Formula	Space group	Method	Mean electron effective mass [m_e]
orthorhombic NaGaSiS4	Cmcm	DFT-r2SCAN	0.37
orthorhombic CsTbMgTe3	Cmcm	r2SCAN+rVV10	0.52
orthorhombic La2Al4O9	Pbam	DFT-r2SCAN	4.70
monoclinic CsNa2MoF6	P21/c	r2SCAN+U	0.58
monoclinic C8H6Cl3NO	Pc	r2SCAN+rVV10	4.10
Tl3Sm2DyS6	C2/m	r2SCAN+rVV10	0.91
monoclinic GeN2Br2	C2/m	r2SCAN+rVV10	0.46
alpha-lithium nitride	-	DFT-r2SCAN	0.36
tetragonal CuIn5Se8	P-42m	r2SCAN+rVV10	0.13
monoclinic SrNiRuO6	C2	r2SCAN+U	5.30
CrVO4-type titanium(III) phosphate	-	r2SCAN+U	4.70
monoclinic AuScSnTe3	P21/m	r2SCAN+rVV10	0.39
rhombohedral TbHI2	R3m	r2SCAN+rVV10	0.79
TlBa2LaF8	I-4m2	DFT-r2SCAN	1.80
monoclinic LiMnInBr4	P21/m	r2SCAN+U+rVV10	1.50
rhombohedral CsTl2In3F12	R-3m	DFT-r2SCAN	0.72